DFT results

Formula & Space group & Functional & m*_DOS,h [m₀] & NV (300 K) [cm⁻³] & Energy spacing of the two uppermost valence bands [eV] \\
\hline
IrICl2 & P-1 & r2SCAN+rVV10 & 3.1 & 1.3e+20 & 0.32 \\
AuSBr & P21/c & r2SCAN+rVV10 & 4.4 & 2.3e+20 & 0.00 \\
Zr(H2PO4)(PO4)·2H2O & P21 & r2SCAN+rVV10 & 7.5 & 5.2e+20 & 0.02 \\
KC6O3NH2Cl2 & P-1 & r2SCAN+rVV10 & 4.0 & 2e+20 & 0.00 \\